Calculations on tetragonal AgGaS₂ with TASK yield a theoretical Eg,dir^TASK − Eg,fund^TASK of 0.00 eV.
With the Bethe-Salpeter equation for an X-ray absorption spectrum (on r²SCAN's bands), we obtain for HoGaO₃ (Pnma) a BSE absorption cross-section at the first O K-edge peak of 2.12 Mb.
Calculations on Zn₂VIO₇ (Pc) with a fit to the RPA's screening (on r²SCAN's bands) yield a screening parameter of 1.36 Å⁻¹.
Calculations on the (31-1) surface of Sr2RuTaO6 (C2/m) with r2SCAN yield a work function φ of 4.2 eV.
Calculations on columbite MgNb₂O₆ with HSE06 yield a lattice thermal conductivity along the a axis at 300 K from the Boltzmann transport equation with HSE06 of 4.73 W/m-K, a κ_lat along the b axis at 300 K from the phonon Boltzmann equation in HSE06 of 4.58 W/m-K, a c-axis lattice thermal conductivity at 300 K from the Boltzmann transport equation with HSE06 of 7.70 W/m-K, a phonon mean free path at 50% cumulative lattice thermal conductivity at 300 K (BTE, HSE06) of 31.1 nm, an average isotopically pure lattice thermal conductivity at 300 K (BTE, HSE06) of 5.70 W/m-K and a HSE06-BTE ratio of four-phonon to total scattering for heat-conducting modes at T = 300 K of 3.4 %.
With r2SCAN, we obtain for SrAl₃Si (I4mm) an incompressibility of 61 GPa.
Calculations on Ba₂Ge₃O₈ (C2/m) with an optimally tuned hybrid (PBE-based, with a spin-orbit correction) yield a theoretical Eg^dir − Eg (optimally tuned hybrid) of 0.48 eV.
With Boltzmann equation in r²SCAN+rVV10, we obtain for AlSiTe₃ (P3̄1m) a fraction of the phonon thermal conductivity carried by interband tunneling at 300 K (r2SCAN BTE) of 3.27 %, a max/min LTC anisotropy at 300 K (DFT-r2SCAN + BTE) of 5.80, a minimum over directions of the lattice thermal conductivity κl at 300 K from r2SCAN Boltzmann transport of 1.13 W/m-K, a mean fractional phonon linewidth at T = 300 K from r²SCAN Boltzmann transport calculations of 1.97 % and an isotropically averaged lattice contribution to the thermal conductivity at 300 K (vdW-corrected r2SCAN) of 4.75 W/m-K.
Calculations on HfBi2 (Pnnm) with r²SCAN+rVV10, quasi-harmonic to first order yield a r²SCAN mean coefficient of linear thermal expansion (CLTE) between 300 and 1000 K of 11.4 10⁻⁶/K, a constant-volume thermal pressure coefficient at 300 K from the r2SCAN functional of 2.64 MPa/K, an average Grüneisen parameter at 300 K (r2SCAN) of 1.71 and an αV/3 at 300 K (r2SCAN) of 11.3 10⁻⁶/K.
Calculations on La2Al2Ge (Cmcm) with r2SCAN yield an incompressibility of 67 GPa.
Calculations on Cs₂SiSe₄ (C2/m) with ensemble Monte Carlo (on r²SCAN's valleys corrected by HSE06) (remark: with couplings borrowed from higher states) yield a maximum electron drift velocity of 0.21 10⁷ cm/s, a field required for 90% of maximum electron velocity of 1400 kV/cm, an electron drift mobility in the field direction from Monte Carlo simulation of 4 cm²/Vs, an ensemble-averaged electron energy at a field strength of 20 kV/cm of 0.057 eV, an average electron transit velocity for the first 50 nm traveled in a 20 kV/cm field of 0.01 10⁷ cm/s and a v_drift (electrons, F = 20 kV/cm) of 0.0066 10⁷ cm/s.
Calculations on HgAsO₃ (P3̄1m) with HSE06 yield a theoretical E_gap of 2.6 eV.